Calculated properties

Task: estimate the HSE06 on r2SCAN+rVV10 geometries result for La-doped monoclinic Hf<sub>0.5</sub>Zr<sub>0.5</sub>O<sub>2</sub> (P21/c) with La on 12.5% of cation sites and charge-compensating vacancies on 3.12% of O sites (zero external stress, random alloy modelled by one Hf<sub>14</sub>Zr<sub>14</sub>La<sub>4</sub>O<sub>62</sub> SQS) (remark: not checked against measurements).
Answer: energy relative to the polar Pca21 phase -27.5 meV per formula unit

Q: What does r²SCAN give for wurtzite Al<sub>0.67</sub>Sc<sub>0.33</sub>N with 4.17% Mg and 4.17% Hf on the cation sublattice (zero external stress, random alloy modelled by one Al<sub>28</sub>Sc<sub>16</sub>Hf<sub>2</sub>Mg<sub>2</sub>N<sub>48</sub> SQS)?
A: The longitudinal sound speed along c at open circuit is 8.15 km/s.

Task: estimate the ωB97M-V//PBE0-D3(BJ) result for the gas-phase reaction [V(iPr)4]2 → 2 V(iPr)4 (remark: not checked against measurements; spin-contaminated; a ground state's spin is unsure; the dimer is a loose pair).
Answer: dissociation enthalpy at 298 K 18.0 kJ/mol, Gibbs energy of reaction at 298 K and 1 bar -38 kJ/mol, Gibbs energy of reaction at 500 K and 1 bar -79 kJ/mol and Gibbs energy of reaction at 700 K and 1 bar -121 kJ/mol

Task: estimate the r2SCAN+rVV10 result for C substituting for S in free-standing monolayer 1T-ZrS<sub>2</sub>.
Answer: most stable charge with Fermi level in mid gap 0.00 e

Q: What does rev-vdW-DF2 give for the surface reaction Al(CH<sub>3</sub>)<sub>3</sub>(ads) + RhCl(CO)<sub>2</sub>(ads) → Al(CH<sub>3</sub>)<sub>3</sub>Cl(ads) + Rh(CO)<sub>2</sub>(ads) on Al/Rh-terminated RhAl(110) (remark: this method puts whole depositions too far uphill; a pose with a barely broken bond is lower)?
A: The reaction energy (each species adsorbed separately) is -0.23 eV.

Q: What does ωB97M-V//ωB97X-D3(BJ) give for the gas-phase dissociation IrCp(CO)(PMe3)⁺ → Ir(CO)(PMe3) + Cp⁺ (remark: not checked against measurements)?
A: The dissociation energy at 0 K is 6.02 eV.

Q: What does r2SCAN+rVV10 give for EtOH adsorbed on a free monolayer of h-BN (molecularly adsorbed at 0.74 per nm²) (remark: not checked against measurements)?
A: The adsorption energy (negative if bound) is -0.28 eV.

Q: What does binary-encounter-Bethe (BEB) theory on Hartree-Fock orbitals with an ωB97M-V threshold give for gaseous GeH3I (name: iodogermane) (remark: not checked against measurements)?
A: The electron-impact ionization rate coefficient (Maxwellian electrons, kT = 2 eV) is 5.6e-16 m³/s, the electron-impact ionization rate coefficient (Maxwellian electrons, kT = 3 eV) is 3.9e-15 m³/s, the electron-impact ionization rate coefficient (Maxwellian electrons, kT = 5 eV) is 2.1e-14 m³/s and the electron-impact ionization rate coefficient (Maxwellian electrons, kT = 10 eV) is 9.2e-14 m³/s.